Simulation summary

formula	case	functional	remark	segregation energy from the same defect in bulk TiSi2 (negative if bound) [eV]
diffusion of the pair of substitutional Al and a vacancy on Ti sites along the (131) twin boundary in C54 TiSi2	in the a<b<c setting	r²SCAN	not checked against measurements	-1.68